1. F7 La1 V1 (P-1): r²SCAN+U+rVV10 average volume per atom 15 A^3/atom
2. O6 Ti1 V1 Zr1 (C2): r²SCAN+U magnetization M 0.1 μB/atom
3. NbMoO2Br4 (C2/c): r²SCAN+U+rVV10 calculated Eg^dir 0.81 eV
4. F1 Nb1 O1 (P4/mmm): r2SCAN volumetric mass density 4.64 g cm⁻³, formation energy with respect to competing phases 89 meV per atom, atomization energy per atom 6.14 eV per atom, total DOS at the Fermi energy 0.26 per eV per atom
5. In4 Mn1 Pd3 Ti8 (P4/mmm): r2SCAN elastic shear modulus 34 GPa, Young's modulus 92 GPa
6. B3 C3 La1 (Pm-3n): derived from HSE06 under pressure (with r²SCAN's cells and pressures) magnitude of the band gap volume deformation potential (HSE06) 1.24 eV
7. ZrRu2O5 (P21/c): r2SCAN ΔEf -2.0 eV per atom
8. Co2 Pd14 S7 (2 1 0) surface (Fmm2): PBEsol surface energy per unit area 1.2 J/m^2
9. O4 Si1 Sn1 (P2₁): r²SCAN+rVV10 calculated Eg^dir 2.00 eV
10. Sb1 Se4 Y1 (Pmn2₁): r²SCAN+rVV10 average volume per atom 27 A^3/atom
11. Co5 Ni3 (Im-3m): r2SCAN ΔEf 0.1 eV per atom
12. BNO4 (P21): r²SCAN+rVV10 calculated band gap 2.7 eV
13. Bi1 Ni1 Y1 (Pnma): r2SCAN ΔEf -0.6 eV per atom
14. B1 Fe6 Si1 (P2₁/m), u: 6.3, double counting: fixed, bands: r2scan, kelvin: 600: r²SCAN+DMFT at 600 K with U = 6.3 eV and a fixed double counting, paramagnetic DMFT spectral gap in the paramagnetic state 0.0 eV, DMFT long-time local moment along one axis in the paramagnetic state, maximum over sites 1.57 Bohr magnetons, largest single-axis instantaneous local moment from dynamical mean-field theory 2.24 Bohr magnetons
15. As5 La3 Mo1 (P6₃/m): r²SCAN+rVV10 volumetric mass density 7.07 g cm⁻³, formation energy with respect to competing phases 84 meV per atom, atomization energy per atom 5.01 eV per atom, total DOS at the Fermi energy 0.56 per eV per atom
16. B2 Co1 Fe4 P1 (I4/mcm): r²SCAN with spin-orbit coupling, self-consistent magnetic anisotropy constant K (r²SCAN, self-consistent) 0.27 MJ/m³, magnetocrystalline anisotropy energy (MAE) per magnetic atom from self-consistent r²SCAN calculations 0.026 meV